silicon vacancy close to the Si(110)/SiO₂ interface, Δz = 6.7 Å into Si from interface 1, site with coordination 4 (all Si); HSE06 (remark: one site in one model; this method missed its lab check); optical (vertical) transition level ε_opt(+1→0) above the valence band edge of Si: 0.25 eV; reorganization energy in the final charge state, q = +1 → 0: 0.06 eV; total mass-weighted displacement, +1/0: 9.6 amu^½ Å